First-principles data

With PBEsol, we obtain for boundary diffusion of Th along the Σ5 (001) TGB in face-centered cubic Ir (remark: the same calculation in r2SCAN missed its lab check) a migration barrier of the pair of substitutional Th and a vacancy on Ir sites (along [310]) of 4.65 eV and a migration barrier of the pair of substitutional Th and a vacancy on Ir sites (along [-130]) of 4.65 eV.